DFT results

Task: estimate the PBEsol on r2SCAN geometries result for a recoil event initiated on the nitrogen sublattice of trisilicon tetranitride (β-Si$_3$N$_4$, site on a C$_3$ axis, CN = 3 (Si), 182-atom cell, T = 0 K, E$_{recoil}$ = 32.6 eV, initial velocity ≈3° off [11-20], 22° from a PKA→neighbor bond, impact parameter b = 0.2 Å to N at 4.8 Å along the path, one MD run) (remark: not checked against measurements).
Answer: stored energy E$_{stored}$ of the displacement damage after structural relaxation 8.85 eV